First-principles data

We ran transition-state theory on r2SCAN+rVV10 on tetrakis(dimethylamido)hafnium adsorbed on a full inhibitor layer of isopropanol (bound by iPrOH → C3H7O* + ½ H2; 4.0 per nm²), less one molecule per cell, on bare W(110) surface (1.48 nm² slab cell, gas phase at 10 Pa) (remark: not checked against measurements; with estimated vibrations) and found that its log10 of the equilibrium fractional coverage by the intact molecule at 250 °C, ignoring reactions is -9.1.
When (benzene)(1,3-cyclohexadiene)ruthenium adsorbed on a full inhibitor layer of (dimethylamino)trimethylsilane (bound by SiMe3(NMe2) + H* → SiC3H9* + C2H7N; 2.8 per nm²) on amorphous SiO2 surface with an OH density of 4.1 nm⁻² (1.45 nm² slab cell, gas phase at 10 Pa) is calculated with transition-state theory on rev-vdW-DF2//r2SCAN+rVV10 (remark: not checked against measurements; one patch of a glass that a learned potential made; the slab has a lower form; with estimated vibrations), the log10 of the equilibrium fractional coverage by the intact molecule at 250 °C, ignoring reactions is -9.5.
When tetrakis(dimethylamido)titanium adsorbed on a full inhibitor layer of acetylacetone (enol) (bound by Hacac + NH2* → C5H7O2* + NH3; 3.4 per nm²), less one molecule per cell, on amorphous Si3N4 with 4.3 NH2 and 4.3 NH per nm² (1.16 nm² cell, gas at 10 Pa) is calculated with transition-state theory on ωB97M-V//r2SCAN+rVV10 (remark: not checked against measurements; one patch of a glass that a learned potential made; the slab has a lower form; with estimated vibrations), the log10 of the equilibrium fractional coverage by the intact molecule at 250 °C, ignoring reactions is -10.9.
We ran transition-state theory on optB88-vdW//r2SCAN+rVV10 on tetrakis(dimethylamido)hafnium adsorbed on a full inhibitor layer of N,N-dimethylaniline (bound by PhNMe2 → C8H10N* + ½ H2; 1.9 per nm²), less one molecule per cell, on bare Ru(0001) (1.57 nm² cell, gas at 10 Pa) (remark: not checked against measurements; with estimated vibrations) and found that its log10 of the equilibrium fractional coverage by the intact molecule at 250 °C, ignoring reactions is -0.1.
We ran transition-state theory on r2SCAN+rVV10 on MoO2Cl2 adsorbed on bare amorphous HfO2 (1.19 nm² cell, gas at 10 Pa) (remark: one patch of a glass that a learned potential made) and found that its log10 of the equilibrium fractional coverage by the intact molecule at 250 °C, ignoring reactions is 0.0.
When MoO2Cl2 adsorbed on a full inhibitor layer of hexanethiol (bound by HexSH + OH* → C6H13S* + H2O; 4.5 per nm²) on amorphous Al2O3 surface with an OH density of 7.2 nm⁻² (1.11 nm² slab cell, gas phase at 10 Pa) is calculated with transition-state theory on optB88-vdW//r2SCAN+rVV10 (remark: not checked against measurements; one patch of a glass that a learned potential made; the slab has a lower form; with estimated vibrations), the log10 of the equilibrium fractional coverage by the intact molecule at 400 °C, ignoring reactions is -10.5.